Formula & Space group & Case & Functional & Remark & Result & measured \\
\hline
In$_4$AsSb$_3$ & No. 156 & - & GGA-PBEsol & - & ΔH$_f$ -0.1 eV per atom & - \\
Hg$_3$CdSSe$_3$ & No. 6 & - & GGA-PBEsol & - & calculated bandgap 0.0 eV & - \\
MgBeGe2P4 & I-4 & - & vdW-DF3-opt2 & - & volume per atom 20 Å3/atom & - \\
MnNb$_4$ & No. 87 & (001) plane strained biaxially by +1% & GGA-PBEsol & - & average DOS within approximately ±0.2 eV of the Fermi level 0.900 states/eV per atom; strain energy E$_s$ 2.889 meV/atom; mean biaxial stress (tension positive) 2.913 GPa & - \\
InYSTe & No. 160 & - & MACE-MPA-0 (machine-learned potential) & without LO-TO splitting & highest phonon wavenumber at q = 0 (without LO–TO splitting) 209 cm^-1 & - \\
Cu$_3$Au$_2$ & No. 139 & under an applied pressure of 3 GPa & rVV10 & - & average DOS within approximately ±0.2 eV of the Fermi level 0.287 states/eV per atom & - \\
HgHfPd & P4/nmm & - & GGA-PBEsol & without LO-TO splitting & highest phonon wavenumber at q = 0 (without LO–TO splitting) 171 cm^-1 & - \\
La$_6$Ge$_2$Se$_3$S & No. 5 & - & GGA-PBEsol & - & average DOS within approximately ±0.4 eV of the Fermi level 0.386 states/eV per atom; Voigt–Reuss–Hill shear modulus 39.40 GPa; VRH Young's modulus 99.72 GPa; ω$_{max}$(Γ) of the simulation cell 220.1 cm^-1; energy of mixing ΔE$_{mix}$ (reference states: La$_3$GeSe$_2$ and La$_3$GeS$_2$, both in space group Immm) 2.769 meV/atom; VRH Poisson's ratio 0.266 & - \\
rocksalt BaO & No. 225 & (001) plane strained biaxially by -0.5% & LDA & - & volume per atom 20 Å3/atom & - \\
AlAu$_2$Pt & No. 119 & - & vdW-DF-C09 & - & lowest optical phonon frequency at Γ (imaginary shown as negative) 62.24 cm^-1 & - \\
SnTi$_2$Sr$_3$O$_9$ & No. 164 & uniaxially strained by -1.2% along [11$\bar{2}$0] & r²SCAN & - & volume per atom 12 Å3/atom & - \\
Ag$_2$PtPd$_5$ & No. 71 & - & GGA-PBEsol & - & bulk elastic modulus 192 GPa & - \\
PtNiF$_6$ & No. 148 & - & optPBE-vdW & - & magnetic moment 0.2 μB/atom & saturation moment per atom = 0.136 μB (LiSbF6 type, 4.2 K, magnetization vs 1/H) \\
Pb2SrS3 & P-3m1 & - & MS2 & doubtful: it includes the strain energy of another functional's geometry & ΔH$_f$ -1.1 eV per atom & - \\
NbMo4Si & Amm2 & +1% uniaxial strain along [001] & r²SCAN & - & lowest optical phonon frequency at Γ (imaginary shown as negative) 104.4 cm^-1 & - \\
Ga$_5$NP$_4$ & No. 82 & fixed Al$_5$NP$_4$ cell & HSE06 & - & calculated bandgap 2.4 eV & - \\
AlNb$_2$TiC$_2$ & No. 194 & - & r²SCAN & - & electron-phonon resistivity at 300 K 21 μΩ·cm & - \\
Ga$_2$In$_3$As$_5$ & No. 160 & - & PET-OMat-S (machine-learned potential) & - & ΔH$_f$ -0.2 eV per atom & - \\
Au$_2$BaSb$_2$ & No. 11 & - & GGA-PBEsol & - & average DOS within approximately ±0.2 eV of the Fermi level 0.346 states/eV per atom & - \\
MgPbAsP & I212121 & - & GGA-PBEsol & - & lowest optical phonon frequency at Γ (imaginary shown as negative) 48.96 cm^-1 & - \\
HfAlNaO$_4$ & No. 82 & - & GGA-PBEsol & - & conduction-band effective mass 0.54 m0 & - \\
MgHfO3 & C2/m & - & r²SCAN & without LO-TO splitting & highest phonon wavenumber at q = 0 (without LO–TO splitting) 727 cm^-1 & - \\
NiMoTiHf & No. 99 & - & r²SCAN & - & average DOS within approximately ±0.2 eV of the Fermi level 0.831 states/eV per atom; polarization-averaged intraband plasma energy 4.627 eV; bare in-plane plasma frequency ω$_p$,ab 4.902 eV; Drude plasma energy ħω_p along the c axis 4.019 eV; mean ρ$_0$ × λ over crystal directions 9.954 10⁻¹⁶ Ω m²; basal-plane resistivity scaling figure of merit (ρ$_{0λ}$) 8.366 10⁻¹⁶ Ω m² & - \\
HfO2 & Pca21 & +3.6% shear strain between [100] and [010] & HSEsol & - & calculated bandgap 5.9 eV & unstrained HfO2 (phase not stated): band gap = 5.8 eV (approximate value) \\
CoCuP & No. 129 & - & LDA & - & average DOS within approximately ±0.2 eV of the Fermi level 0.768 states/eV per atom; largest atomic spin magnetic moment 0.000 μ_B & - \\
InSc$_2$YN$_4$ & No. 25 & (010) plane strained biaxially by +2% & r²SCAN & - & strain energy E$_s$ 10.53 meV/atom; mean biaxial stress (tension positive) 6.569 GPa & - \\
Tl$_2$Zn$_5$S$_8$ & No. 119 & - & r²SCAN & - & ρ 4.977 g/cc; average nearest-neighbor distance 2.348 Å; unit-cell edge length a 7.723 Å; lattice parameter c 11.10 Å; mean distance d$_{avg}$ of the 4 nearest atoms from the Tl site 2.543 Å & - \\
Cs$_4$ClBr$_3$ & No. 221 & fixed Fr$_4$ClBr$_3$ cell & r²SCAN & without LO-TO splitting & highest phonon wavenumber at q = 0 (without LO–TO splitting) 69 cm^-1 & - \\
VNaK$_2$O$_8$ & No. 121 & - & LDA+U & doubtful: the cell and its end members may not have kept one structure & energy of mixing ΔE$_{mix}$ (reference states: K$_3$VO$_8$ and Na$_3$VO$_8$, both in space group I$\bar{4}$2m) 18.76 meV/atom & - \\
LiSbTe2 & R-3m & - & PET-OMAD-S+D3(BJ) (machine-learned potential) & - & second-order elastic constant C$_{44}$ 30.84 GPa; VRH Poisson's ratio 0.275; longitudinal sound velocity v$_l$ (polycrystalline) 3.395 km s⁻¹; transverse wave speed c$_T$ in a polycrystalline solid 1.892 km s⁻¹; θ$_D$ from the mean sound velocity 212.7 K & - \\
Li$_2$BeCl$_4$ & No. 121 & - & PET-OMAD-S (machine-learned potential) & - & Voigt–Reuss–Hill shear modulus 5.99 GPa; VRH Young's modulus 16.09 GPa; second-order elastic constant C$_{11}$ 21.50 GPa; second-order elastic constant C$_{12}$ 11.81 GPa; second-order elastic constant C$_{13}$ 17.02 GPa; second-order elastic constant C$_{33}$ 25.05 GPa & - \\
Bi$_2$O$_2$Se & No. 71 & - & r²SCAN+D4 & without LO-TO splitting & highest phonon wavenumber at q = 0 (without LO–TO splitting) 341 cm^-1 & - \\